{"compound": "Cd2S5TeZn4", "space_group": "P3", "method": "PBEsol", "hole mass (harmonic mean over directions) [m_e]": 0.349}
{"compound": "C12H4I4O2S4", "space_group": "P-1", "method": "HSE06+D3(BJ)", "formation energy [eV per atom]": 0.05}
{"compound": "lead tetrafluoride (PbF4)", "space_group": "C2/c", "method": "HSE06+D3", "theoretical band gap [eV]": 2.79}
{"compound": "Be2CuScTe4", "space_group": "Ama2", "method": "HSE06", "volume [Å³ per atom]": 26.5}
{"compound": "Mg2O6TiZr", "space_group": "R3", "system": "biaxially strained by +1.2% in the (11-20) plane", "method": "GW (G0W0@PBEsol)", "theoretical band gap [eV]": 5.65}
{"compound": "oxygen (O)", "space_group": "C2/m", "system": "P = 3 GPa", "method": "PBEsol+D3(BJ)", "theoretical band gap [eV]": 0.91}
{"compound": "O6SbSr2Ta", "space_group": "R-3", "system": "P = 6 GPa", "method": "r2SCAN", "theoretical band gap [eV]": 1.55}
{"compound": "AgAl3Mg4", "space_group": "P4/mmm", "method": "optB86b-vdW", "density of states within about 0.2 eV of the Fermi level [states/eV per atom]": 0.374}
{"compound": "GeO4V", "space_group": "Pmmn", "method": "HSE06", "remark": "doubtful: it includes the strain energy of another functional's geometry", "formation energy [eV per atom]": -2.14}
{"compound": "C6H6Se4", "space_group": "P21", "system": "P = 1.5 GPa", "method": "rVV10", "remark": "doubtful", "hole mass (harmonic mean over directions) [m_e]": 1.331}
{"compound": "La4Ti3O12", "space_group": "R-3", "system": "-0.8% biaxial strain in the (0001) plane", "method": "r2SCAN", "electron effective mass [electron masses]": 1.83}
{"compound": "AsCa2O6Ru", "space_group": "C2/m", "method": "HSE06", "remark": "doubtful: it includes the strain energy of another functional's geometry", "formation energy [eV per atom]": -1.99}
{"compound": "Nb6MoRu", "space_group": "I4/mmm", "system": "+1.2% shear strain between [110] and [001]", "method": "r2SCAN+rVV10", "theoretical band gap [eV]": 0.00}
{"compound": "CoIr2Si4", "space_group": "C2/m", "system": "lattice fixed to that of CoIr2Ge4", "method": "r2SCAN", "mean distance to the nearest neighbour [Å]": 2.440, "mean distance from the Si site to its 5 nearest neighbours [Å]": 2.486}
{"compound": "Cl6K2NaY", "space_group": "R-3", "system": "biaxially strained by -3% in the (0001) plane", "method": "r2SCAN", "onset of strong absorption (10 per μm) [eV]": 6.055, "reflectance at 589 nm [%]": 6.645, "refractive index at 589 nm": 1.695, "extinction coefficient at 589 nm": 0.000, "refractive index at 193 nm": 2.161, "extinction coefficient at 193 nm": 0.945}
{"compound": "CoGaRuV", "space_group": "F-43m", "method": "PBEsol+DMFT", "largest lasting moment of a d shell in the paramagnet [μB]": 0.615, "largest instantaneous moment of a d shell [μB]": 1.802, "mass enhancement of the quasiparticles": 1.771}